We ran r²SCAN on YPd2Ge2 (P4/nmm) and found that its B/G is 4.10. We ran r²SCAN on Al0.6Ca0.4O1.3/Ge (remark: a learned potential made the glass; this method failed its lab check) and found that its insulator density is 2.822 g/cc and its high-frequency dielectric constant of the insulator is 2.763.